Calculated properties

Au8Ag3 (space group C2/m); EAM (force field) (remark: without LO-TO splitting); highest zone-center phonon frequency 153 cm⁻¹
Pd$_6$AuIn$_5$ intermetallic (space group Immm); DFT-PBEsol (remark: without LO-TO splitting); highest zone-center phonon frequency 186 cm⁻¹
Y$_8$C$_4$Bi (space group C2/m); DFT-PBEsol (remark: without LO-TO splitting); highest zone-center phonon frequency 464 cm⁻¹
CoNi2Cu (space group P4/mmm); DFT-r2SCAN (remark: without LO-TO splitting); highest zone-center phonon frequency 294 cm⁻¹
Ni4Al (space group I4/m); PET-OMat-S (machine-learned potential) (remark: without LO-TO splitting); highest zone-center phonon frequency 328 cm⁻¹
ordered CdS$_{0.2}$Se$_{0.8}$ (space group I$\bar{4}$); PET-OMAD-S (machine-learned potential) (remark: without LO-TO splitting); highest zone-center phonon frequency 261 cm⁻¹
HgZn$_3$S$_3$Se (space group R3m); Stillinger-Weber (force field) (remark: without LO-TO splitting); highest zone-center phonon frequency 456 cm⁻¹
ordered Rb$_2$S$_{0.5}$Se$_{0.5}$ (space group R$\bar{3}$m); PET-MAD-S 1.6 (machine-learned potential) (remark: without LO-TO splitting); highest zone-center phonon frequency 161 cm⁻¹
Nb$_5$W$_4$Al intermetallic (space group P4/mmm); PET-MAD-S 1.6 (machine-learned potential) (remark: without LO-TO splitting); highest zone-center phonon frequency 291 cm⁻¹
Rh$_7$Co$_2$ intermetallic (space group P$\bar{3}$1m); SevenNet-l3i5 (machine-learned potential) (remark: not the ground state; without LO-TO splitting); highest zone-center phonon frequency 235 cm⁻¹
rubidium silver cobalt chloride (Rb$_2$AgCoCl$_6$) (space group P$\bar{3}$m1); DFT-PBEsol (remark: without LO-TO splitting); highest zone-center phonon frequency 335 cm⁻¹
strontium iridium cobalt boride (SrIrCoB$_2$) (space group I$\bar{4}$m2); DFT-PBEsol (remark: without LO-TO splitting); highest zone-center phonon frequency 679 cm⁻¹
Cr2PdTe6 (space group P-31m); rVV10 (remark: without LO-TO splitting); highest zone-center phonon frequency 217 cm⁻¹
lanthanum copper iridium germanide (LaCuIrGe$_2$) (space group I$\bar{4}$m2); DFT-PBEsol (remark: without LO-TO splitting); highest zone-center phonon frequency 230 cm⁻¹
La$_6$NiSn$_2$ intermetallic (space group Fm$\bar{3}$m); DFT-PBEsol (remark: without LO-TO splitting); highest zone-center phonon frequency 169 cm⁻¹
Sr$_2$CN$_2$F$_2$ (space group P$\bar{3}$m1); DFT-PBEsol (remark: without LO-TO splitting); highest zone-center phonon frequency 2100 cm⁻¹